| formula | symmetry | system | method | remark | result |
|---|---|---|---|---|---|
| gas-phase abstraction pathway from Ga(C2H5)3 + H to Ga(CH3CH)(C2H5)2 + H2 | - | - | transition-state theory with Eckart tunneling on r2SCAN-D4//ωB97X-D3(BJ) | - | log10 of the rate constant in cm³ molecule⁻¹ s⁻¹ (100 °C, high-pressure limit) -9.4; log10 of the rate constant in cm³ molecule⁻¹ s⁻¹ (200 °C, high-pressure limit) -9.5; log10 of the rate constant in cm³ molecule⁻¹ s⁻¹ (300 °C, high-pressure limit) -9.6; log10 of the rate constant in cm³ molecule⁻¹ s⁻¹ (400 °C, high-pressure limit) -9.6 |
| reaction SiH2Br* → SiH2* + Br* on Si-terminated ZrSi2(021) (axes c < a < b) | - | - | optB88-vdW//rev-vdW-DF2 | not checked against measurements | reaction energy (each species adsorbed separately) -0.60 eV |
| β-Ga2O3 | - | C atom occupying an O lattice site neighboring an interstitial H atom, charge +3, at a 3-fold site of O, C1 but nearly Cs symmetry | RPBE at r2SCAN's lattice | - | bond length C-H (at the defect) 1.094 Å |
| S substituting for Co at the coincidence interface of Si-terminated CoSi2(111) with Ru(0001) | - | substituting on the most open Co site, one solute atom per 0.86 nm², matched at 7:13 surface cells, rotated by 5.2°, Ru strained by 2% and 2% | r²SCAN | not checked against measurements; an idealized interface, with no sites tried inside the Ru | segregation energy from a substitutional site in bulk CoSi2 (negative if bound) -0.40 eV |
| clean Si(001)-(2×1) surface with Ge as the topmost atomic layer | - | reaction C (adatom) + Ge (top layer) → C (top layer) + Ge (adatom) (an adatom's exchange into the top layer), 2.36 nm² cell | transition-state theory on r2SCAN+rVV10 | not checked against measurements | log10 of the rate constant of crossing the barrier in s⁻¹ (400 °C) 6.9; log10 of the rate constant of crossing the barrier in s⁻¹ (600 °C) 8.2; log10 of the rate constant of crossing the barrier in s⁻¹ (800 °C) 9.1; log10 of the rate constant of crossing the barrier in s⁻¹ (1000 °C) 9.6 |
| YPd5Al2 | I4/mmm | r2SCAN structure | LAK + Boltzmann transport with a constant mean free path | not checked against measurements | transverse orbital magnetoresistance Δρ/ρ (averaged over three axes, with field times mean free path at 100 T nm) 0.90 %; transverse orbital magnetoresistance Δρ/ρ (averaged over three axes, with field times mean free path at 1000 T nm) 31 %; longitudinal orbital magnetoresistance Δρ/ρ (averaged over three axes, with field times mean free path at 100 T nm) 0.31 %; longitudinal orbital magnetoresistance Δρ/ρ (averaged over three axes, with field times mean free path at 1000 T nm) 11 % |
| bare W(110) surface relative to amorphous SiO2 with 4.1 OH nm⁻² | - | initial uptake of tricarbonyl(trimethylenemethane)ruthenium after the inhibitor trimethoxy(propyl)silane (100 Pa; a full layer wherever it stays), precursor at 10 Pa | transition-state theory on optB88-vdW//r2SCAN+rVV10 (no better than guessing on published processes) | r2SCAN+rVV10 missed its lab check on sticking probabilities; first steps on ideal surfaces, not a film's selectivity; one patch of a glass that a learned potential made; the reference surface relaxed to a lower form; the slab has a lower form; this approach missed its lab check on selectivity | log10 of the uptake rate on W(110) over that on SiO2 (150 °C) -14.1 |
| third intermediate in the aqueous cleavage of the Ge-O bond of Ge(OH)F2-OGe(OH)3 (a cluster model of GeO2) by F⁻ | - | 3 further explicit waters, etchant at 1 mol/L, associative path; at this point: adduct | ωB97M-V/SMD//B3LYP-D4 | - | Ge-O Wiberg bond order (bond to the leaving group) 0.32; intrinsic atomic orbital charge on the central Ge 1.80 e; intrinsic atomic orbital charge on the leaving O -0.80 e |
| HF-facilitated reaction of water with Si(OH)3-Cl that breaks the Si–Cl bond in aqueous solution | - | 3 further explicit waters, etchant at 1 mol/L, direct path with no adduct | LC-ωPBE-D3(BJ)/SMD//B3LYP-D4 | this method missed its lab check | Gibbs energy barrier at 25 °C (largest rise from the reactants or any minimum reached first) 56.0 kJ/mol; log10 of the Eyring rate per bond in s⁻¹ (25 °C, 1 mol/L of etchant) 3.0 |
| In-Ga-Zn oxide (amorphous, 4:2:3 metal atomic ratio) | - | 32 In atoms, defect-free, quenched sample 1 | r²SCAN | not checked against measurements; a learned potential made the glass | mean initial-state In 1s binding-energy shift (of the 14 bonded to 5 O, relative to the mean of all) 0.01 eV; mean initial-state In 1s binding-energy shift (of the 17 bonded to 6 O, relative to the mean of all) -0.03 eV |
| Al3Ir | P63/mmc | Al vacancy, the 2b Al site | r²SCAN | the lattice has imaginary phonons in one or more functionals | relaxation volume (192-site supercell) -4.7 Å³; distance from the vacant site to the nearest Ir atom 2.54 Å |
| Si(001)–SiO2 interface | - | O atom (bonded to 2 Si at 1.63 Å with an angle of 163°; 3.3 Å from the defect's centre; 2.2 Å into the amorphous SiO2 from the interface) at a Si dangling bond (backed by three Si) with added F (charge 0; at the interface) in a stack | HSE06 ΔSCF | atoms' shifts narrowly missed their lab check; one small model of the interface | core-level O 1s binding-energy shift (relative to the same atom without the defect) -0.11 eV |
| loss of one H atom from adsorbed CH3NH to the Ru(10-15) surface, leaving CH2NH* and H* | - | - | harmonic transition-state theory on rev-vdW-DF2 | this method missed its lab check on barriers | log10 of the forward rate constant in s⁻¹ (200 °C) 8.5; log10 of the forward rate constant in s⁻¹ (300 °C) 9.3; log10 of the forward rate constant in s⁻¹ (400 °C) 9.8; log10 of the backward rate constant in s⁻¹ (300 °C, per site at unit coverages) 6.8 |
| low-density a-InGaZnO4 (ρ = 4.75 g/cm³) | - | O atom (bonded to 1 In, 1 Ga and 1 Zn at 1.81 to 2.15 Å), defect-free, quenched sample 7 | r2SCAN with semicore states | such values missed their lab check; a learned potential made the glass | quadrupole coupling C_Q of ¹⁷O 5.07 MHz |
| amorphous In-Ga-Zn oxide (In:Ga:Zn = 1:3:6) | - | O atom (bonded to 4 Zn; 3.33 Å from the defect) at interstitial H (charge +1; as a hydroxyl; nearest metals Zn at 2.4 Å, Zn at 2.5 Å, Zn at 2.5 Å, Zn at 2.6 Å and Ga at 2.8 Å) | r²SCAN | not checked against measurements; a learned potential made the glass; without the cell's charged background, about 0.2 eV higher per unit of positive charge; with the core hole its sign may differ | initial-state O 1s binding-energy shift (relative to its element's mean in the defect-free film) 0.10 eV; initial-state O 1s binding-energy shift (relative to the same atom without the defect) 0.16 eV |
| gaseous RuH(CO)2 | - | name: dicarbonylhydridoruthenium | ωB97M-V//ωB97X-D3(BJ) | - | Ru 4d share of the orbital emptied by vertical ionization 99 %; root-mean-square radius of the orbital emptied by vertical ionization 1.1 Å |
| gas-phase reaction Sn(acac)2 + H2O → Sn(OH)(acac) + Hacac | - | acac: acetylacetonato | transition-state theory on r2SCAN-D4//PBE0-D3(BJ) | not checked against measurements; the barrier from the reactants' complex may be much higher | log10 of the rate per molecule in s⁻¹ under 100 Pa of the co-reactant (200 °C) -4.1; log10 of the rate per molecule in s⁻¹ under 100 Pa of the co-reactant (300 °C) -2.9; log10 of the rate per molecule in s⁻¹ under 100 Pa of the co-reactant (400 °C) -2.1 |
| one N2 molecule on free-standing graphene with a six-atom hole (one ring) whose 6 rim atoms are replaced by N | - | at the transition state for passing through | r2SCAN+rVV10 | - | distance of its centre of mass from the sheet's mid-plane 0.01 Å; lateral distance of its centre of mass from the defect's centre 0.00 Å; acute angle between the molecule's axis and the sheet's normal 0 degrees; Bader charge of the molecule -0.02 e; shortest distance from the molecule's N to the sheet's N 2.90 Å; N-N bond length in the molecule 1.095 Å |
| wurtzite GaN with Mg on 12.5% of the cation sites and Zr on 12.5% of the cation sites | - | stress-free, one quasi-random Ga36Mg6Zr6N48 cell | DFT-LDA | not checked against measurements | lattice constant a 3.237 Å; lattice constant c 5.153 Å |
| gaseous SbH2(OiPr)⁻ | - | doublet, anion of: dihydrido(isopropoxo)antimony | ωB97X-D3(BJ) | - | Hirshfeld charge on the Sb atom -0.16 e; least positive Hirshfeld charge on one lone H on the central Sb -0.18 e; most positive Hirshfeld charge on one lone H on the central Sb -0.10 e; Hirshfeld charge on the isopropoxo ligand -0.55 e; Hirshfeld spin population on the Sb atom 0.73; lowest Hirshfeld spin population on one lone H on the central Sb 0.01 |
| α-quartz SiO2 | P3_221 | interstitial F atom neighboring an interstitial H atom, net spin 1 μB at charge -1 and 0 μB at charge -2 | r²SCAN | one charge is never the lowest (negative U); the pair isn't bound at some charges; such values missed their lab check | relaxation energy (charge -1, from the geometry of charge -2) 1.80 eV; Huang Rhys factor (charge -1, from the geometry of charge -2) 51; effective phonon energy (charge -1, along the -1/-2 configuration coordinate) 30 meV; relaxation energy (charge -2, from the geometry of charge -1) 2.34 eV; Huang Rhys factor (charge -2, from the geometry of charge -1) 41; effective phonon energy (charge -2, along the -1/-2 configuration coordinate) 52 meV |
| gaseous SiH3OO | - | name: silylperoxyl radical | ωB97M-V//ωB97X-D3(BJ) | - | O 2p share of the extra electron's orbital in the rearranged anion 96 %; root-mean-square radius of the extra electron's orbital in the rearranged anion 1.2 Å |
| gaseous P(NH2)2⁻ | - | anion of: diamidophosphorus | ωB97M-V//ωB97X-D3(BJ) | - | ground-state spin multiplicity 1 |
| the reaction CHNH* → HCN* + H* on Si-terminated HfSi(210) (axes b < c < a) | - | - | RPBE//rev-vdW-DF2 | - | activation barrier from the adsorbed reactant 1.40 eV |